Computed values

formula	space group	theory	volume [A^3/atom]
orthorhombic Hf2N7Ti5	Immm, #71	DFT-PBEsol	9.9